ωB97X-D3(BJ) gives gaseous OsCl3⁻ (quintet, anion of: osmium trichloride) a Hirshfeld charge on Os of 0.09 e, a Hirshfeld charge q(Cl) per atom of -0.36 e, a Hirshfeld spin population on the Os atom of 3.24 and a Hirshfeld N_α − N_β for each Cl atom of 0.25.